Simulation summary

PBEsol on r²SCAN geometries run on tungsten carbide W₂C (space group #162), dissolved Zn, chemical-potential range limited by precipitation of the pure elements or by vacancies forming spontaneously, without other compounds as competing phases (remark: the same calculation in r2SCAN missed its lab check) finished: activation energy for W-vacancy-mediated diffusion at equilibrium under W-rich conditions, referenced to the most stable site = 4.57 eV, C-rich equilibrium activation enthalpy of diffusion via V_W, with its most stable site as the zero of energy = 4.47 eV